Within r²SCAN shifted to the HSE06 gap, tetragonal ClI2Na7O2 in I4/mmm is found to have a photon energy hν at the 1 per micron onset of direct absorption of 3.68 eV, a calculated onset energy in excess of the band gap Eg of 0.04 eV, a photon energy hν at the 10 per micron onset of direct absorption of 5.37 eV, a coefficient of direct absorption for 589 nm light of 0.00 per μm and an ideal solar conversion efficiency of a 0.5 micron thick PV cell without phonon-assisted absorption of 0.6 %.

Within r²SCAN+U shifted to the HSE06 gap, orthorhombic BeCoO6Si2 in Ibam is found to have a photon energy hν at the 1 per micron onset of direct absorption of 5.38 eV, a calculated onset energy in excess of the band gap Eg of 0.32 eV, a photon energy hν at the 10 per micron onset of direct absorption of 7.03 eV, a coefficient of direct absorption for 589 nm light of 0.00 per μm and an ideal solar conversion efficiency of a 0.5 micron thick PV cell without phonon-assisted absorption of 0.0 %.

C4H3O2N2I in P21 was studied in r²SCAN+rVV10 shifted to the HSE06 gap, where its photon energy hν at the 1 per micron onset of direct absorption equals 4.14 eV, its calculated onset energy in excess of the band gap Eg equals 0.07 eV, its photon energy hν at the 10 per micron onset of direct absorption equals 4.16 eV, its coefficient of direct absorption for 589 nm light equals 0.00 per μm and its ideal solar conversion efficiency of a 0.5 micron thick PV cell without phonon-assisted absorption equals 0.0 %.

Within r²SCAN+rVV10 shifted to the HSE06 gap, hexagonal As4AtKO6 in P6/mmm is found to have a photon energy hν at the 1 per micron onset of direct absorption of 3.75 eV, a calculated onset energy in excess of the band gap Eg of 0.45 eV, a photon energy hν at the 10 per micron onset of direct absorption of 3.80 eV, a coefficient of direct absorption for 589 nm light of 0.00 per μm and an ideal solar conversion efficiency of a 0.5 micron thick PV cell without phonon-assisted absorption of 0.3 %.

Within r²SCAN+rVV10 shifted to the HSE06 gap, BaSr2SnCl8 in Pmmm is found to have a photon energy hν at the 1 per micron onset of direct absorption of 4.76 eV, a calculated onset energy in excess of the band gap Eg of 0.11 eV, a photon energy hν at the 10 per micron onset of direct absorption of 5.25 eV, a coefficient of direct absorption for 589 nm light of 0.00 per μm and an ideal solar conversion efficiency of a 0.5 micron thick PV cell without phonon-assisted absorption of 0.0 %.

Within r²SCAN shifted to the HSE06 gap, Ba2VO2F5 in P-1 is found to have a photon energy hν at the 1 per micron onset of direct absorption of 5.57 eV, a calculated onset energy in excess of the band gap Eg of 0.46 eV, a photon energy hν at the 10 per micron onset of direct absorption of 5.73 eV, a coefficient of direct absorption for 589 nm light of 0.00 per μm and an ideal solar conversion efficiency of a 0.5 micron thick PV cell without phonon-assisted absorption of 0.0 %.

tetragonal sodium gadolinium tungstate in I-4 was studied in r²SCAN shifted to the HSE06 gap, where its photon energy hν at the 1 per micron onset of direct absorption equals 5.58 eV, its calculated onset energy in excess of the band gap Eg equals 0.16 eV, its photon energy hν at the 10 per micron onset of direct absorption equals 5.86 eV, its coefficient of direct absorption for 589 nm light equals 0.00 per μm and its ideal solar conversion efficiency of a 0.5 micron thick PV cell without phonon-assisted absorption equals 0.0 %.

Within r²SCAN shifted to the HSE06 gap, monoclinic FrGaHO10P3 in C2 is found to have a photon energy hν at the 1 per micron onset of direct absorption of 7.72 eV, a calculated onset energy in excess of the band gap Eg of 0.96 eV, a photon energy hν at the 10 per micron onset of direct absorption of 8.65 eV, a coefficient of direct absorption for 589 nm light of 0.00 per μm and an ideal solar conversion efficiency of a 0.5 micron thick PV cell without phonon-assisted absorption of 0.0 %.

Within r²SCAN shifted to the HSE06 gap, monoclinic F6Li2RhTl in C2/c is found to have a photon energy hν at the 1 per micron onset of direct absorption of 4.44 eV, a calculated onset energy in excess of the band gap Eg of 0.28 eV, a photon energy hν at the 10 per micron onset of direct absorption of 5.60 eV, a coefficient of direct absorption for 589 nm light of 0.00 per μm and an ideal solar conversion efficiency of a 0.5 micron thick PV cell without phonon-assisted absorption of 0.0 %.

monoclinic Br4GeMg in C2/m was studied in r²SCAN+rVV10 shifted to the HSE06 gap, where its photon energy hν at the 1 per micron onset of direct absorption equals 3.63 eV, its calculated onset energy in excess of the band gap Eg equals 0.29 eV, its photon energy hν at the 10 per micron onset of direct absorption equals 4.06 eV, its coefficient of direct absorption for 589 nm light equals 0.00 per μm and its ideal solar conversion efficiency of a 0.5 micron thick PV cell without phonon-assisted absorption equals 0.7 %.

Within r²SCAN+rVV10 shifted to the HSE06 gap, trigonal Cd2Cl9Cs3Sr in P-3m1 is found to have a photon energy hν at the 1 per micron onset of direct absorption of 4.98 eV, a calculated onset energy in excess of the band gap Eg of 0.37 eV, a photon energy hν at the 10 per micron onset of direct absorption of 5.79 eV, a coefficient of direct absorption for 589 nm light of 0.00 per μm and an ideal solar conversion efficiency of a 0.5 micron thick PV cell without phonon-assisted absorption of 0.0 %.

rhombohedral Cl6Na2SbTl in R3 was studied in r²SCAN shifted to the HSE06 gap + SOC, where its photon energy hν at the 1 per micron onset of direct absorption equals 3.74 eV, its calculated onset energy in excess of the band gap Eg equals 0.04 eV, its photon energy hν at the 10 per micron onset of direct absorption equals 3.98 eV, its coefficient of direct absorption for 589 nm light equals 0.00 per μm and its ideal solar conversion efficiency of a 0.5 micron thick PV cell without phonon-assisted absorption equals 0.4 %.